Calculated properties

crystal, space group, functional, remark, result
hexagonal ScHfB4, P6/mmm, r2SCAN meta-GGA, -, elastic constant C11 576 GPa; elastic constant C12 49.4 GPa; elastic constant C13 86.9 GPa; elastic constant C33 425 GPa; elastic constant C44 227 GPa
tetragonal VWSb, I4/mmm, r2SCAN+rVV10, -, resistivity–mean free path product along the worst axis 380 ×10⁻¹⁶ Ω m²
monoclinic C8H16CaO9P2, C2/c, r2SCAN+rVV10, -, electron density-of-states effective mass 3.0 m_0; effective density of states in the conduction band at 300 K 1.3e+20 cm⁻³; energy of the next conduction band above the lowest one 0.16 eV; effective mass of holes 12 m_0; density-of-states mass md* for holes 7.3 m_0; valence-band effective DOS at 300 K 5e+20 cm⁻³
trigonal AgInAs2Se6, P-31c, r2SCAN+rVV10, -, minimum arsenic–selenium bond distance d_min 2.31 Å; minimum indium–selenium bond distance d_min 2.78 Å; minimum silver–selenium bond distance d_min 2.89 Å
orthorhombic SrMnN3, Cmcm, r2SCAN meta-GGA, -, interband ε2 at 3 eV 8.4; interband ε2 at 5 eV 2.8
Ba6Bi2ON, Fm-3m, r2SCAN+rVV10, -, real part ε1 of the complex permittivity for 633 nm light 10; imaginary part of the dielectric constant at a wavelength of 633 nm 2.6
triclinic Li6Ac2O5(O2), P-1, r2SCAN meta-GGA, -, electron effective mass m* 1.50 m_0
VMo2B4, Immm, r2SCAN meta-GGA, -, R(450 nm) 46 %; R(550 nm) 54 %; R(633 nm) 62 %; R(650 nm) 64 %
monoclinic V3Te4Se2, C2/m, r2SCAN+rVV10, -, "volume dependence of the magnetic moment, ∂ln m/∂ln V 0.53; bulk modulus 31.6 GPa"
tetragonal Ba2SrAg3O6, P4/mmm, r2SCAN meta-GGA, -, Ag 4d projected DOS at the Fermi level (states/eV per Ag atom) 0.37; Ba 5d projected DOS at the Fermi level (states/eV per Ba atom) 0.043; Sr 4d projected DOS at the Fermi level (states/eV per Sr atom) 0.004; O 2p projected DOS at the Fermi level (states/eV per O atom) 0.52
monoclinic Fe4(PO4)3, C2/c, r2SCAN+U, -, mean Bader effective charge QB of Fe 1.66 e; mean Bader effective charge QB of P 3.89 e; mean Bader effective charge QB of O -1.53 e
monoclinic La6Sb2AsTe3, C2/m, r2SCAN+rVV10, -, DOS at the Fermi level (SOC included) 0.43 per eV per atom
rhombohedral Rb4Ac3PuS8, R-3m, r2SCAN+rVV10, -, EFG tensor eigenvalue Vzz for Ac 16.8 ×10²¹ V/m²; EFG asymmetry parameter η at the Ac site 0.33
orthorhombic Ti3Ni, Cmcm, r2SCAN meta-GGA, -, enthalpy of formation -0.14 eV per atom
Ba3Mg9Zn2, Immm, r2SCAN meta-GGA, -, DOS(EF) 0.61 per eV per atom
trigonal K2LiCrCl6, P-3m1, r2SCAN+U+rVV10, -, EFG tensor eigenvalue Vzz for Cl 10.6 ×10²¹ V/m²; EFG asymmetry parameter η at the Cl site 0.17; modulus of the chlorine nuclear quadrupole coupling e²Qq/h 21.0 MHz; highest Cl NQR frequency 10.5 MHz
MnPtPaO6, C2/c, r2SCAN meta-GGA, -, magnitude of the Mn spin magnetic moment with spin-orbit coupling 3.31 μ_B
trigonal Pb5Bi2Te2Se6, P-3m1, r2SCAN+rVV10, -, mean Bader effective charge QB of Pb 0.94 e; mean Bader effective charge QB of Bi 0.89 e; mean Bader effective charge QB of Te -0.45 e; mean Bader effective charge QB of Se -0.93 e
hexagonal ZrV6Sn6, P6/mmm, r2SCAN meta-GGA, -, R(450 nm) 45 %; R(550 nm) 49 %; R(633 nm) 50 %; R(650 nm) 50 %
tetragonal HoRh2B2C, I4/mmm, r2SCAN meta-GGA, "metallic, and in good metals electrons carry most of the heat", electronic thermal conductivity LσT at 300 K (Wiedemann–Franz) 38 W m-1 K-1; B/G ratio 4.09; longitudinal speed of sound 5.59 km s⁻¹; transverse sound velocity 2.40 km s⁻¹; average sound velocity 2.71 km s⁻¹; ΘD 351 K; κ_min 1.1 W m-1 K-1
tetragonal YRuIr2B, P4/mmm, r2SCAN meta-GGA, -, enthalpy of formation -0.63 eV per atom
triclinic C24H16Cl4Cu2FeN8, P-1, r2SCAN+rVV10, -, elastic constant C24 -5.3 GPa; elastic constant C25 -0.1 GPa; elastic constant C26 2.7 GPa; elastic constant C34 -1.8 GPa; elastic constant C35 5.1 GPa; elastic constant C36 1.4 GPa
Pd3Zn3Al, R-3m, r2SCAN meta-GGA, -, calculated band gap 0.00 eV
tetragonal HfCoRh4Zn2, P4/mmm, r2SCAN meta-GGA, -, DOS at the Fermi level (SOC included) 0.63 per eV per atom; cohesive energy with SOC 4.88 eV per atom